According to PBEsol, rhombohedral SnGe2N4 (R3m, #160) (+2.4% shear, axes [1-100] and [11-20]) has a mean nearest-neighbour (NN) spacing of 1.977 Å, a shortest N–neighbor distance in the first coordination shell of 1.910 Å and a distance from nitrogen to the furthest atom in its first coordination sphere of 2.141 Å. According to PBEsol, tetragonal YNbO4 (I-4m2, #119) (uniaxial [110] strain of +2%, laterally clamped) has a mean nearest-neighbour (NN) spacing of 2.018 Å, a shortest Y–neighbor distance in the first coordination shell of 2.161 Å and a distance from yttrium to the furthest atom in its first coordination sphere of 2.161 Å.